YTi₂Pd₉ (P4/mmm, #123), Pt dopant on a Pd site (Pt_Pd) (site 4 of 4), 1 in 18 by optB88-vdW (remark: doubtful: it includes the strain energy of another functional's geometry) => substitution energy E_sub -0.34 eV
WVS₃Se (P3m1, #156), I dopant on a S site (I_S) (site 1 of 6), 1 in 18 by r2SCAN+D3(BJ) => substitution energy E_sub 2.00 eV
Si2GeSn (P2/m), In substituting for Si (next to 1 Ge and 3 Si), 1 in 16 by r2SCAN+SOC => substitution energy E_sub -0.28 eV
body-centered cubic vanadium metal, As at a substitutional site (As_V), 1 in 32 by PBEsol => substitution energy E_sub -1.48 eV
MgAu₁₄Cu (P4/mmm, #123), Zn dopant on an Au site (Zn_Au) (site 4 of 5), 1 in 28 by LDA (remark: doubtful: it includes the strain energy of another functional's geometry) => substitution energy E_sub -0.34 eV
KNa₂SbCl₆ (R3, #146), Pb dopant on a Na site (Pb_Na) (site 1 of 2), 1 in 8 by PBEsol+D3 (remark: doubtful: it includes the strain energy of another functional's geometry) => substitution energy E_sub 3.33 eV
Mg₂ScZrAu₂Ag₂ (P4̄m2, #115), Hf dopant on a Zr site (Hf_Zr), 1 in 4 by PBEsol => substitution energy E_sub 0.14 eV
YTi₂Co₃ (P4/mmm, #123), Hf dopant on a Ti site (Hf_Ti), 1 in 8 by PET-OMat-S (machine-learned potential) => substitution energy E_sub 0.06 eV